{"compound": "Cu2MoBr6", "space_group": "R-3", "method": "LDA", "N(E) within ~0.2 eV of EF [states/eV per atom]": 0.491, "spin polarisation in the vicinity of the Fermi level [%]": 99.76, "highest spin moment of any atom [μB]": 2.046}
{"compound": "TiZr₅", "space_group": "C2/m", "method": "PBEsol", "N(E) within ~0.2 eV of EF [states/eV per atom]": 1.651, "GH [GPa]": 20.85, "Hill Young's modulus EH [GPa]": 58.33, "ν (Hill average)": 0.399, "aggregate compressional wave velocity VP [km/s]": 4.326, "shear sound speed (polycrystalline) [km/s]": 1.774}
{"compound": "HfTi₂C", "space_group": "Cmmm", "system": "fixed HfTi₂O cell", "method": "PBEsol", "N(E) within ~0.2 eV of EF [states/eV per atom]": 0.834, "Fermi-surface average of vF [10⁵ m/s]": 2.919}
{"compound": "W₃NbC₄", "space_group": "Cmm2", "method": "r²SCAN", "N(E) within ~0.2 eV of EF [states/eV per atom]": 0.352}
{"compound": "ZnSn₂", "space_group": "Fm-3m", "method": "optB88-vdW", "remark": "doubtful: the k-mesh, or the interpolation on it, may be too coarse", "N(E) within ~0.2 eV of EF [states/eV per atom]": 0.208, "Fermi-surface average of vF [10⁵ m/s]": 6.181}
{"compound": "Pd₂Cu₂InSn", "space_group": "I4mm", "system": "(110) in-plane biaxial strain of +0.8%", "method": "PBEsol", "N(E) within ~0.2 eV of EF [states/eV per atom]": 0.380, "strain energy per atom [meV/atom]": 1.442, "average in-plane stress (tensile positive) [GPa]": 1.701}
{"compound": "Cr₂MoVN₄", "space_group": "P3m1", "system": "(0001) in-plane biaxial strain of +2.4%", "method": "HSEsol+SOC", "N(E) within ~0.2 eV of EF [states/eV per atom]": 0.344, "strain energy per atom [meV/atom]": 24.03, "average in-plane stress (tensile positive) [GPa]": 18.24}
{"compound": "Ru₅TiSi₄", "space_group": "P4/mmm", "method": "WC", "N(E) within ~0.2 eV of EF [states/eV per atom]": 0.237}
{"compound": "TaSi₃CGe₃", "space_group": "R3m", "method": "HSE06", "N(E) within ~0.2 eV of EF [states/eV per atom]": 0.172}
{"compound": "CaInGe", "space_group": "C2/m", "method": "r2SCAN+D3(BJ)", "N(E) within ~0.2 eV of EF [states/eV per atom]": 0.252}
{"compound": "quaternary Heusler MnCoNiSn", "system": "(001) in-plane biaxial strain of -1%", "method": "PBEsol", "N(E) within ~0.2 eV of EF [states/eV per atom]": 0.836, "Fermi-surface average of vF [10⁵ m/s]": 3.328, "spin polarisation in the vicinity of the Fermi level [%]": -42.96, "highest spin moment of any atom [μB]": 3.389, "strain energy per atom [meV/atom]": -0.859, "average in-plane stress (tensile positive) [GPa]": 0.712}
{"compound": "In₄PSb₃", "space_group": "R3m", "system": "(0001) in-plane biaxial strain of -1.5%", "method": "OFR2", "N(E) within ~0.2 eV of EF [states/eV per atom]": 0.043}
{"compound": "Mg₂AuRh", "space_group": "P4/mmm", "method": "LDA", "N(E) within ~0.2 eV of EF [states/eV per atom]": 0.262}
{"compound": "CrC₂", "space_group": "P6/mmm", "system": "fixed CrB₂ cell", "method": "LDA", "N(E) within ~0.2 eV of EF [states/eV per atom]": 0.788, "Fermi-surface average of vF [10⁵ m/s]": 4.079, "spin polarisation in the vicinity of the Fermi level [%]": 33.02, "highest spin moment of any atom [μB]": 1.532}
{"compound": "LaZnAs", "space_group": "P3m1", "system": "fixed LaAuAs cell", "method": "HSE06", "N(E) within ~0.2 eV of EF [states/eV per atom]": 0.117}
{"compound": "K₂ScRuO₆", "space_group": "Fm-3m", "method": "LDA", "N(E) within ~0.2 eV of EF [states/eV per atom]": 0.332}
{"compound": "NbCoSi", "space_group": "P4/nmm", "method": "rMS-RPBEl", "N(E) within ~0.2 eV of EF [states/eV per atom]": 0.470}
{"compound": "Hf2OSe", "space_group": "P63/mmc", "method": "LDA", "N(E) within ~0.2 eV of EF [states/eV per atom]": 0.299}
{"compound": "TaTiZn₄", "space_group": "Pmmm", "method": "SOGGA", "N(E) within ~0.2 eV of EF [states/eV per atom]": 0.637}
{"compound": "LaRu₂AsP", "space_group": "I4mm", "method": "SCAN", "N(E) within ~0.2 eV of EF [states/eV per atom]": 0.486}
{"compound": "Ta2Si", "space_group": "I4/mcm", "system": "-2.4% biaxial strain in the (110) plane", "method": "WC", "N(E) within ~0.2 eV of EF [states/eV per atom]": 0.538}
{"compound": "Nd2AuZnSi2", "space_group": "P-6m2", "system": "at 6 GPa", "method": "PBEsol+U", "N(E) within ~0.2 eV of EF [states/eV per atom]": 0.613, "spin polarisation in the vicinity of the Fermi level [%]": 10.32, "highest spin moment of any atom [μB]": 2.944}
{"compound": "Sc6O", "space_group": "P-31m", "system": "at 0.5 GPa", "method": "HSE06", "N(E) within ~0.2 eV of EF [states/eV per atom]": 1.072}
{"compound": "PtAgZn₂", "space_group": "Fm-3m", "method": "N12", "N(E) within ~0.2 eV of EF [states/eV per atom]": 0.300, "Fermi-surface average of vF [10⁵ m/s]": 11.16, "GH [GPa]": 28.12, "Hill Young's modulus EH [GPa]": 79.10, "second-order elastic constant C11 [GPa]": 146.4, "second-order elastic constant C12 [GPa]": 138.6}
{"compound": "MgTi₂Ir", "space_group": "Fm-3m", "system": "fixed MgSc₂Ir cell", "method": "optB88-vdW", "N(E) within ~0.2 eV of EF [states/eV per atom]": 1.428, "Fermi-surface average of vF [10⁵ m/s]": 1.763}
{"compound": "TiV₃Ru₄", "space_group": "P4/mmm", "method": "HSE06", "N(E) within ~0.2 eV of EF [states/eV per atom]": 0.844}
{"compound": "Mn₄Fe₂GeSi", "space_group": "P-4m2", "method": "r²SCAN", "remark": "doubtful", "N(E) within ~0.2 eV of EF [states/eV per atom]": 0.437, "spin polarisation in the vicinity of the Fermi level [%]": 79.01, "highest spin moment of any atom [μB]": 3.260}
{"compound": "Ti3SnC", "space_group": "Pm-3m", "method": "PBEsol", "N(E) within ~0.2 eV of EF [states/eV per atom]": 1.105, "GH [GPa]": 43.78, "Hill Young's modulus EH [GPa]": 120.5, "second-order elastic constant C11 [GPa]": 219.6, "second-order elastic constant C12 [GPa]": 133.9, "second-order elastic constant C44 [GPa]": 44.42}
{"compound": "NbW₃", "space_group": "Immm", "system": "at 6 GPa", "method": "HISS", "N(E) within ~0.2 eV of EF [states/eV per atom]": 0.288, "Fermi-surface average of vF [10⁵ m/s]": 9.153}
{"compound": "Cd₂SeTe", "space_group": "R-3m", "method": "HSEsol", "N(E) within ~0.2 eV of EF [states/eV per atom]": 0.159}
{"compound": "BaMgZn", "space_group": "P4/nmm", "method": "LDA", "remark": "doubtful: the average over energy may be far from the value at the Fermi level itself, and can even change the other way", "N(E) within ~0.2 eV of EF [states/eV per atom]": 0.760}
{"compound": "Rh2PtGa", "space_group": "P4/mmm", "system": "on the lattice of Rh2PtSn", "method": "LDA", "N(E) within ~0.2 eV of EF [states/eV per atom]": 1.016, "Fermi-surface average of vF [10⁵ m/s]": 3.421}